## AcHO$_{2}$ (P2$_{1}$)
SevenNet-l3i5 (machine-learned potential) results
remark: doubtful
Voigt–Reuss–Hill shear modulus: 34.33 GPa
Hill-averaged Young's modulus: 87.98 GPa
VRH Poisson's ratio: 0.281
aggregate compressional wave velocity V$_{P}$: 3.935 km s⁻¹
v$_{t}$ (polycrystal): 2.171 km s⁻¹
θ$_{D}$ from elastic constants: 293.2 K

## Rh-Pt-Pd compound RhPtPd$_{6}$ (P4/mmm), Pd-site Ni (next to 8 Pd, 2 Pt and 2 Rh), 1 out of 24
DFT (r2SCAN) results
near-Fermi-level density of states (DOS, window half-width ≈ 0.4 eV): 1.267 states/eV per atom
spin polarisation near the Fermi level: -29.49 %
maximum spin magnetic moment on a single atom: 1.273 μB

## Li$_{8}$N$_{2}$Te (I4$_{1}$md), Te-site Bi, 1 out of 4
vdW-DF-cx results
remark: doubtful: the moment doesn't fit the electron count, so bands are partly filled on this k-mesh
net spin magnetization integrated over the cell: 0.581 μB
maximum spin magnetic moment on a single atom: 0.114 μB

## Co-Cu-Al compound Co$_{3}$Cu$_{3}$Al$_{8}$ (P$\bar{1}$)
hybrid DFT (HSE06) results
near-Fermi-level density of states (DOS, window half-width ≈ 0.4 eV): 0.251 states/eV per atom